compound  system  method  remark  result
unsupported 6-cation-layer ZrO₂ (111) slab cleaved from the monoclinic P21/c phase  bare, doped with 2 N for O and 1 O vacancy per 49 Å² cell, dopants in the second cation layer  one-shot HSE06 on r2SCAN+rVV10 orbitals and geometries  not checked against measurements; includes a lasting rearrangement of the host; includes a move of the O vacancy to the surface; the k-mesh can miss a band edge  ionisation energy (face near the dopants) 6.87 eV; ionisation energy (far face) 7.55 eV; electron affinity (face near the dopants) 2.04 eV; electron affinity (far face) 2.73 eV; calculated band gap (counting any surface states) 4.82 eV
freestanding ZrO₂ membrane with (001) faces and 6 cation layers, derived from the polar oIII polymorph (Pca2_1)  polar axis ∥ c, 1×2 cell (53 Å²), per cell: 2 OH⁻ added on the (+) face, as many H⁺ on the (−) face, 2 mid-film Zr replaced by La, 1 O vacancy  r2SCAN+rVV10  not checked against measurements; the doped film is only metastable; sensitive to the arrangement of H; the k-mesh can miss a band edge  ionisation energy (polarization's positive face) 6.46 eV; ionisation energy (polarization's negative face) 7.01 eV; electron affinity (polarization's positive face) 2.54 eV; electron affinity (polarization's negative face) 3.09 eV; calculated band gap (counting any surface states) 3.92 eV
a free-standing (001) film of 6 cation layers cut from polar orthorhombic (Pca21) Hf0.5Zr0.5O2  polar axis c, Hf and Zr in alternate planes, 1×2 cell, with 2 × (OH⁻ added on the positive face and H⁺ added on the negative face), doped with 1 N for O and 1 F for O per 53 Å² cell, dopants in the outermost cation layer at the polarization's positive face  one-shot HSE06 on r2SCAN+rVV10 orbitals and geometries  not checked against measurements; includes a lasting rearrangement of the host; sensitive to the arrangement of H; the k-mesh can miss a band edge  ionisation energy (polarization's positive face) 7.10 eV; ionisation energy (polarization's negative face) 6.66 eV; electron affinity (polarization's positive face) 1.80 eV; electron affinity (polarization's negative face) 1.37 eV; calculated band gap (counting any surface states) 5.30 eV
a free-standing (001) film of 6 cation layers cut from monoclinic (P21/c) Hf0.5Zr0.5O2  Hf and Zr in alternate planes, 2×1 cell, bare, doped with 1 La for Hf and 1 F for O per 53 Å² cell, dopants in the second cation layer at the face with the lower vacuum level before doping  r2SCAN+rVV10  not checked against measurements; the k-mesh can miss a band edge  ionisation energy (face with the higher vacuum level before doping) 7.95 eV; ionisation energy (face with the lower vacuum level before doping) 8.06 eV; electron affinity (face with the higher vacuum level before doping) 3.71 eV; electron affinity (face with the lower vacuum level before doping) 3.82 eV; calculated band gap (counting any surface states) 4.24 eV
a free-standing (101) film of 6 cation layers cut from tetragonal (P42/nmc) Hf0.5Zr0.5O2  indexed on a 3.6 × 3.6 × 5.2 Å cell, Hf and Zr in alternate planes, bare, doped with 2 Lu for Hf and 1 O vacancy per 45 Å² cell, dopants in the middle layers  one-shot HSE06 on r2SCAN+rVV10 orbitals and geometries  not checked against measurements; the doped film is only metastable; the k-mesh can miss a band edge; 4f levels left out  ionisation energy (face with the higher vacuum level) 7.89 eV; ionisation energy (face with the lower vacuum level) 7.47 eV; electron affinity (face with the higher vacuum level) 2.45 eV; electron affinity (face with the lower vacuum level) 2.02 eV; calculated band gap (counting any surface states) 5.44 eV